beta-Si<sub>3</sub>N<sub>4</sub> [P6<sub>3</sub>/m, hexagonal], Sn<sub>Si</sub>, net spin moment: 1 μB for charge -1, 0 μB for charge -2; DFT-r2SCAN (remark: one charge is never the lowest (negative U); it has rearranged away from the named sites; such energies were too low in their lab check); vertical optical transition energy for electron ionization at q = -2: 3.47 eV; vertical emission energy for radiative hole capture at charge state -2: 1.52 eV
CCHC adsorbed on Rh(111) precovered with 4.0 N per nm², 1.01 nm² cell; r2SCAN+rVV10//rev-vdW-DF2 (remark: the same calculation in rev-vdW-DF2 missed its lab check on clean surfaces; the slab's lower magnetic state isn't used); formation energy relative to CH<sub>4</sub>(g) and H<sub>2</sub>(g): 4.75 eV; shift in adsorption energy vs. the clean surface (positive if weaker): 0.60 eV